{"compound": "trigonal Nb10Ga6C", "space_group": "P-31m", "system": "Sn on the Ga site (Sn_Ga), 1/12 substitution", "method": "DFT (PBEsol)", "density of states within about 0.4 eV of the Fermi level [states/eV per atom]": 0.530}